Simulation summary

compound	system	theory	remark	result
Si(100)-(2×1), with one H on each dimer atom	reaction Si-H* + SiCl4 → Si-SiCl3* + HCl (ligand exchange on a hydrogen-ended surface), 1.18 nm² cell	transition-state theory on r2SCAN+rVV10	not checked against measurements	log10 of the rate of crossing the barrier in s⁻¹ (from the gas at 1 Torr, per free site, 100 °C) -21.4; log10 of the rate of crossing the barrier in s⁻¹ (from the gas at 1 Torr, per free site, 200 °C) -16.4; log10 of the rate of crossing the barrier in s⁻¹ (from the gas at 1 Torr, per free site, 300 °C) -13.1; log10 of the rate of crossing the barrier in s⁻¹ (from the gas at 1 Torr, per free site, 400 °C) -10.7; log10 of the rate constant of crossing the barrier in s⁻¹ (from the adsorbed state, 100 °C) -13.7; log10 of the rate constant of crossing the barrier in s⁻¹ (from the adsorbed state, 200 °C) -8.1
α-cristobalite SiO2(101) with 4.9 single silanols per nm²	etch step (*O)2SiF2 + MeOH(g) → (*O)SiF2(OCH3) + *OH (MeOH breaking the Si-O back bond; once the site has reacted with 1 HF), 1.63 nm² cell	transition-state theory on HSE06-D3(BJ)//r2SCAN+rVV10 with a ωB97M-V cluster correction	r2SCAN+rVV10 missed its lab check on barriers; a higher saddle may lie on the way	log10 of the rate of crossing the barrier in s⁻¹ (from the gas at 1 Torr, per free site, 250 °C) -4.3; log10 of the rate of crossing the barrier in s⁻¹ (from the gas at 1 Torr, per free site, 600 °C) -2.1; log10 of the rate constant of crossing the barrier in s⁻¹ (from the adsorbed state, 25 °C) -9.4; log10 of the rate constant of crossing the barrier in s⁻¹ (from the adsorbed state, 250 °C) -0.5; log10 of the rate constant of crossing the barrier in s⁻¹ (from the adsorbed state, 600 °C) 4.3